formula & symmetry & system & theory & remark & result \\
\hline
BaTiF$_{6}$ & R$\bar{3}$m, #166 & - & r²SCAN & has imaginary modes; without LO-TO splitting & top zone-centre optical mode 618 cm^-1 \\
LiCaPb & P$\bar{6}$m2, #187 & - & PBEsol + spin-orbit coupling & - & a-axis resistivity at 300 K 69 micro-ohm cm; c-axis resistivity at 300 K 94 micro-ohm cm \\
RhSbSe & P213 & electrons & HSE06 + spin-orbit coupling & - & S (900 K, doping 1e+18 cm⁻³) -509 μV K⁻¹; S (900 K, doping 1e+19 cm⁻³) -584 μV K⁻¹; S (900 K, doping 1e+20 cm⁻³) -390 μV K⁻¹; S (900 K, doping 1e+21 cm⁻³) -197 μV K⁻¹ \\
Ba$_{2}$HfSe$_{4}$ & I4/mmm, #139 & - & r2SCAN+rVV10 and r2SCAN & - & electron polaron coupling constant α 1.60; polaron binding energy E$_{pol}$ (electron) 35 meV; polaron-renormalized electron effective mass 0.40 m₀; hole Fröhlich coupling constant 2.78; polaron binding energy E$_{p}$ (holes) 62 meV; polaron-renormalized hole effective mass 1.7 m₀ \\
La$_{3}$Ga$_{5}$NbO$_{14}$ & C2, #5 & - & r²SCAN & - & d$_{NN}$(Ga–O) 1.81 Å; d$_{NN}$(Nb–O) 2.00 Å; d$_{NN}$(La–O) 2.41 Å \\
spinel HgIn$_{2}$S$_{4}$ & - & hole-type charge carriers & r2SCAN + spin-orbit coupling & The undoped crystal's own electrons and holes change the coefficient by 10 μV/K or more up to 10¹⁹ per cm³ at 900 K, and the second set's often at heavier doping and lower temperature too. Those values hang on the gap, and on giving electrons and holes the same relaxation time. r2SCAN usually makes a gap too narrow. HSE06 gives these bands a gap of 1.42 eV & S (600 K, doping 1e+18 cm⁻³) 773 μV K⁻¹; S (600 K, doping 1e+19 cm⁻³) 576 μV K⁻¹; S (600 K, doping 1e+20 cm⁻³) 378 μV K⁻¹; S (600 K, doping 1e+21 cm⁻³) 180 μV K⁻¹ \\
DyMg$_{3}$ & Fm$\bar{3}$m, #225 & - & r²SCAN & - & intraband plasma frequency Ω$_{p}$ 4.8 eV; RMS Fermi speed 0.69 ×10⁶ m/s; total DOS at the Fermi level (both spins) 0.45 per eV per atom; electron-phonon coupling parameter λ$_{ep}$ 0.26; electron-phonon coupling parameter for transport 0.27; energy below which phonons contribute 50% of the transport coupling constant λ$_{tr}$ 8.7 meV \\
Cd$_{4}$TeSe$_{2}$S & I$\bar{4}$2m, #121 & - & HSE & - & ε$_{inf}$ 6.16; n 2.48; optical anisotropy Δn 0.009; reflectance in the transparent region below the gap 0.181; electronic polarizability 34.9 Å³ per formula unit \\